compound; case; theory; result
gas-phase reaction SiCl(CH3)3 + Si(OCH3)(OSiH3)3 → Si(CH3)3(OSi(OSiH3)3) + CH3Cl; "second reactant: a molecular model of a methoxy group; surface modeled: silica"; ωB97X-D3(BJ); "Si-Cl distance (reacting bond in the first reactant) 2.08 Å; Si-Cl Mayer bond order (reacting bond in the first reactant) 1.09; Hirshfeld charge on the Si in the first reactant 0.39 e; C-O distance (reacting bond in the second reactant) 1.42 Å; C-O Mayer bond order (reacting bond in the second reactant) 0.87; Hirshfeld charge on the C in the second reactant -0.02 e"
intermediate in the gas-phase ligand metathesis RhCl(CO)₂ + SiH₂Cl₂ → RhH(CO)₂ + SiHCl₃; singlet, Rh–Cl not yet broken, Rh–H already formed, no other reacting bond present; ωB97X-D3(BJ); "Si-Cl distance (bond that the reaction forms) 4.31 Å; Si-Cl Mayer bond order (bond that the reaction forms) 0.05"
gaseous SiCl2(NMe3); name: dichloro(trimethylamine)silicon; ωB97X-D3(BJ); "Si-Cl distance (center to ligand) 2.137 Å; Si-N distance 2.056 Å; Cl-Si-Cl angle 99 degrees; Cl-Si-N angle 94 degrees"
gas-phase TS connecting the reactants SiCl₃(CH₂CH₂CH₃) and HOSiH₂OSiH₂OH with the products SiCl₂(CH₂CH₂CH₃)(OSiH₂OSiH₂OH) and HCl; "singlet path; path: proton relay through the neighboring OH; second reactant: a molecular model of a pair of neighbouring silanols; surface modeled: silica"; ωB97X-D3(BJ); "Si-Cl distance (breaking bond) 2.53 Å; Si-Cl Mayer bond order (breaking bond) 0.53; H-O distance (shorter breaking bond) 1.02 Å; H-O Mayer bond order (shorter breaking bond) 0.77; H-O distance (longer breaking bond) 1.28 Å; H-O Mayer bond order (longer breaking bond) 0.35"
the transition state of the gas-phase ligand exchange WCl6 + Si2H6 → WHCl5 + SiH3SiH2Cl; singlet path; ωB97X-D3(BJ); "Si-Cl distance (forming bond) 2.62 Å; Si-Cl Mayer bond order (forming bond) 0.32"
transition state for SiCl₃(CH₂CH₂CH₃) + cyclo[CH₂SiH₂CH₂SiH₂] → SiCl₂(CH₂CH₂CH₃)(CH₂SiH₂CH₂SiH₂Cl) in the gas phase; "singlet path; second reactant: a molecular model of a carbosilane ring of two Si; surface modeled: a low-k organosilicate"; ωB97X-D3(BJ); "Si-Cl distance (forming bond) 2.84 Å; Si-Cl Mayer bond order (forming bond) 0.20"
gaseous SiClBrI2⁻; doublet, anion of: bromochlorodiiodosilane; ωB97X-D3(BJ); "Si-Cl distance 2.100 Å; Si-Br distance 2.276 Å; Si-I distance (center to ligand) 2.644 Å; Br-Si-Cl angle 102 degrees; Br-Si-I angle 101 degrees; Cl-Si-I angle 100 degrees"
gas-phase ligand exchange between SiCl₄ and SiH₄ to form SiHCl₃ and SiH₃Cl; -; ωB97X-D3(BJ); "Si-Cl distance (reacting bond in the first reactant) 2.02 Å; Si-Cl Mayer bond order (reacting bond in the first reactant) 1.25; Hirshfeld charge on the Si in the first reactant 0.34 e; Si-H distance (reacting bond in the second reactant) 1.48 Å; Si-H Mayer bond order (reacting bond in the second reactant) 0.96; Hirshfeld charge on the Si in the second reactant 0.29 e"
the reactant complex of the gas-phase reaction SiCl3(CH2CH2CH3) + Si(NH2)(OSiH3)3 → SiCl2(NH2)(CH2CH2CH3) + SiCl(OSiH3)3; "singlet; second reactant: a molecular model of an amino group on oxide; surface modeled: silicon oxynitride"; ωB97X-D3(BJ); "Si-Cl distance (bond that the reaction breaks) 2.04 Å; Si-Cl Mayer bond order (bond that the reaction breaks) 1.16; Si-N distance (bond that the reaction breaks) 1.69 Å; Si-N Mayer bond order (bond that the reaction breaks) 1.32; Si-N distance (bond that the reaction forms) 3.79 Å; Si-N Mayer bond order (bond that the reaction forms) 0.00"
transition state for gas-phase ligand exchange between SiH₂Cl₂ and BH₃ to give SiH₃Cl and BH₂Cl; on the S = 0 spin surface; ωB97X-D3(BJ); "Si-Cl distance (breaking bond) 2.31 Å; Si-Cl Mayer bond order (breaking bond) 0.64; B-H distance (breaking bond) 1.26 Å; B-H Mayer bond order (breaking bond) 0.61; Si-H distance (forming bond) 1.80 Å; Si-H Mayer bond order (forming bond) 0.34"
gas-phase TS connecting the reactants MoCl₅ and SiH(OSiH₃)₃ with the products MoHCl₄ and SiCl(OSiH₃)₃; "doublet path; second reactant: a molecular model of a hydride; surface modeled: silica"; ωB97X-D3(BJ); "Si-Cl distance (forming bond) 2.51 Å; Si-Cl Mayer bond order (forming bond) 0.46"
transition state for gas-phase ligand exchange between NbCl₅ and Si₂H₆ to give NbHCl₄ and SiH₃SiH₂Cl; on the S = 0 spin surface; ωB97X-D3(BJ); "Si-Cl distance (forming bond) 2.32 Å; Si-Cl Mayer bond order (forming bond) 0.63"
gaseous SiCl3(NHtBu); -; PBE0-D3(BJ); "Si-Cl distance (centre to ligand) 2.047 Å; Si-N distance (centre to ligand) 1.680 Å; intrinsic atomic orbital charge on the central Si 1.23 e; Bader charge on the central Si 3.02 e"
the transition state of the gas-phase silylation TiCl4 + Si2H6 → Ti(SiH3)Cl3 + SiH3Cl; singlet path; ωB97X-D3(BJ); "Si-Cl distance (forming bond) 2.30 Å; Si-Cl Mayer bond order (forming bond) 0.65"
product adduct in the gas-phase ligand-exchange reaction of WCl₅ with SiH(CH₃)₃ to give WHCl₄ and SiCl(CH₃)₃; calculated as a doublet; ωB97X-D3(BJ); "Si-Cl distance (bond that the reaction forms) 2.14 Å; Si-Cl Mayer bond order (bond that the reaction forms) 0.88"
reactant complex (RC) for WCl₅ + Si(OH)(OSiH₃)₃ → W(OH)Cl₄ + SiCl(OSiH₃)₃ in the gas phase; "doublet; second reactant: a molecular model of a lone silanol; surface modeled: silica"; ωB97X-D3(BJ); "Si-Cl distance (bond that the reaction forms) 3.41 Å; Si-Cl Mayer bond order (bond that the reaction forms) 0.04"
aqueous Si(OSiH3)2(OH)-Cl; before any attack on the bond shown by the dash; B3LYP-D4/C-PCM; Si-Cl distance (bond to the leaving group) 2.073 Å
reactant complex of the gas-phase ligand exchange CuCl + SiH3N(CH3)2 → Cu(N(CH3)2) + SiH3Cl; S = 0; ωB97X-D3(BJ); "Si-Cl distance (bond that the reaction forms) 4.66 Å; Si-Cl Mayer bond order (bond that the reaction forms) 0.00"
transition state for the gas-phase protolysis reaction SiH₂Cl₂ + N₂H₄ → SiH₂ClNHNH₂ + HCl; on the S = 0 spin surface; ωB97X-D3(BJ); "Si-Cl distance (breaking bond) 3.13 Å; Si-Cl Mayer bond order (breaking bond) 0.17; H-N distance (breaking bond) 1.20 Å; H-N Mayer bond order (breaking bond) 0.54; Si-N distance (forming bond) 1.81 Å; Si-N Mayer bond order (forming bond) 0.98"
product complex of the gas-phase reaction SiCl3(CH2CH2CH3) + Si(OH)(NH2)3 → Si(NH2)3(OSiCl2(CH2CH2CH3)) + HCl; "singlet; second reactant: a molecular model of a silanol on nitride; surface modeled: silicon nitride"; ωB97X-D3(BJ); "Si-Cl distance (bond that the reaction breaks) 4.50 Å; Si-Cl Mayer bond order (bond that the reaction breaks) 0.00; H-O distance (bond that the reaction breaks) 3.28 Å; H-O Mayer bond order (bond that the reaction breaks) 0.00; Si-O distance (bond that the reaction forms) 1.61 Å; Si-O Mayer bond order (bond that the reaction forms) 1.23"
first transition state in the aqueous cleavage of the Si-Cl bond of SiCl2(OH)-Cl by water (helped by HF); "3 further explicit waters, etchant at 1 mol/L, associative path; at this point: Si-O forms and H transfer"; B3LYP-D4/C-PCM; "Si-Cl distance (bond to the leaving group) 2.078 Å; magnitude of the imaginary frequency 141 cm-1; Si-O distance (forming bond) 2.261 Å; angle between the forming bond and the bond to the leaving group 81 degrees"
TS of the addition channel leading to Mo(SiH₂ClO)Cl₅ in the gas-phase reaction of MoOCl₄ with SiH₂Cl₂; on the S = 0 spin surface; ωB97X-D3(BJ); "Si-Cl distance (breaking bond) 2.32 Å; Si-Cl Mayer bond order (breaking bond) 0.65; Mo-Cl distance (forming bond) 2.55 Å; Mo-Cl Mayer bond order (forming bond) 0.62; Si-O distance (forming bond) 1.87 Å; Si-O Mayer bond order (forming bond) 0.60"
gaseous SiCl2(py)⁺; doublet, cation of: dichloro(pyridine)silicon; ωB97X-D3(BJ); "Si-Cl distance (center to ligand) 2.010 Å; Si-N distance 1.860 Å; Cl-Si-Cl angle 113 degrees; Cl-Si-N angle 106 degrees"
pre-reaction complex of the gas-phase ligand exchange MoOCl₃ + SiH(CH₃)₃ → MoH(O)Cl₂ + SiCl(CH₃)₃; calculated as a doublet; ωB97X-D3(BJ); "Si-Cl distance (bond that the reaction forms) 3.50 Å; Si-Cl Mayer bond order (bond that the reaction forms) 0.03"
gaseous SiCl(NH2)2⁻; singlet, anion of: diamidochlorosilicon; ωB97X-D3(BJ); "Si-Cl distance 2.374 Å; Si-N distance (center to ligand) 1.786 Å; Cl-Si-N angle 97 degrees; N-Si-N angle 97 degrees"
the gas-phase reaction SiCl(CH3)3 + SiH(OSiH3)3 → SiH(CH3)3 + SiCl(OSiH3)3; "second reactant: a molecular model of a hydride; surface modeled: silica"; ωB97X-D3(BJ); "Si-Cl distance (reacting bond in the first reactant) 2.08 Å; Si-Cl Mayer bond order (reacting bond in the first reactant) 1.09; Hirshfeld charge on the Si in the first reactant 0.39 e; Si-H distance (reacting bond in the second reactant) 1.47 Å; Si-H Mayer bond order (reacting bond in the second reactant) 0.97; Hirshfeld charge on the Si at the reaction site in the second reactant 0.56 e"
gaseous SiClI2⁺; singlet, cation of: chlorodiiodosilyl radical; ωB97X-D3(BJ); "Si-Cl distance 1.965 Å; Si-I distance (center to ligand) 2.305 Å; Cl-Si-I angle 119 degrees; I-Si-I angle 123 degrees"
gas-phase reaction SiCl(CH3)3 + SiH3OH → Si(CH3)3(OSiH3) + HCl; "second reactant: a molecular model of a lone silanol, in its smallest model; surface modeled: silica"; ωB97X-D3(BJ); "Si-Cl distance (reacting bond in the first reactant) 2.08 Å; Si-Cl Mayer bond order (reacting bond in the first reactant) 1.09; Hirshfeld charge on the Si in the first reactant 0.39 e; H-O distance (reacting bond in the second reactant) 0.96 Å; H-O Mayer bond order (reacting bond in the second reactant) 0.94"
the transition state of the gas-phase reaction SiCl3(CH2CH2CH3) + SiH(NH2)3 → SiHCl2(CH2CH2CH3) + SiCl(NH2)3; "singlet path; second reactant: a molecular model of a hydride on nitride; surface modeled: silicon nitride"; ωB97X-D3(BJ); "Si-Cl distance (breaking bond) 2.42 Å; Si-Cl Mayer bond order (breaking bond) 0.56; Si-H distance (breaking bond) 1.66 Å; Si-H Mayer bond order (breaking bond) 0.38; Si-H distance (forming bond) 1.55 Å; Si-H Mayer bond order (forming bond) 0.56"
gas-phase reaction Si(CH3)2(N(CH3)2)2 + SiCl(OSiH3)3 → SiCl(CH3)2(N(CH3)2) + Si(OSiH3)3(N(CH3)2); "second reactant: a molecular model of a chloride; surface modeled: silica"; ωB97X-D3(BJ); "Si-Cl distance (new bond in the first product) 2.09 Å; Si-Cl Mayer bond order (new bond in the first product) 1.10; Hirshfeld charge on the Si in the first product 0.40 e; Si-N distance (new bond in the second product) 1.69 Å; Si-N Mayer bond order (new bond in the second product) 1.21; Hirshfeld charge on the Si at the reaction site in the second product 0.57 e"
saddle point for gas-phase formation of SiHCl₂SiCl₃ from SiHCl₃ and SiCl₂ by insertion; on the S = 0 spin surface; ωB97X-D3(BJ); "Si-Cl distance (breaking bond) 2.18 Å; Si-Cl Mayer bond order (breaking bond) 0.85; Si-Si distance (forming bond) 2.56 Å; Si-Si Mayer bond order (forming bond) 0.53; Si-Cl distance (forming bond) 2.51 Å; Si-Cl Mayer bond order (forming bond) 0.45"
gas-phase ligand exchange between SiH₂Cl₂ and AlI₃ to form SiH₂ClI and AlClI₂; -; ωB97X-D3(BJ); "Si-Cl distance (reacting bond in the first reactant) 2.04 Å; Si-Cl Mayer bond order (reacting bond in the first reactant) 1.18; Hirshfeld charge on the Si in the first reactant 0.35 e; Al-I distance (reacting bond in the second reactant) 2.43 Å; Al-I Mayer bond order (reacting bond in the second reactant) 1.29; Hirshfeld charge on the Al in the second reactant 0.35 e"